Calculated properties

Crystal; Symmetry; Functional; Average electronic part of the relative permittivity; Long-wavelength index of refraction (isotropic average)
Na2H4O2BrI; Pmm2; GGA-PBEsol; 2.779; 1.667